{"compound": "[La(C₆H₅O₇)(OH)(H₂O)₅]- in aqueous media", "system": "square antiprismatic, singlet, ligand bound by 2 carboxyl O, protonated at alcohol O; ligand, in any protonation state: citrate", "method": "ωB97M-V/SMD//B3LYP-D4 with no outer waters", "Wiberg bond order from La to the ligand's carboxyl O": 0.31, "Wiberg bond order from La to hydroxide": 0.51, "lowest Wiberg bond order from La to water": 0.18, "highest Wiberg bond order from La to water": 0.27}